crystal & symmetry & method & result \\
\hline
InBi$_{2}$SbSe$_{6}$ & Pm & PET-OMat-S (machine-learned potential) & formation energy -0.36 eV/atom \\
TiRb$_{2}$Br$_{4}$I$_{2}$ & C2/m & PET-OMat-S (machine-learned potential) & B$_{0}$ 7 GPa \\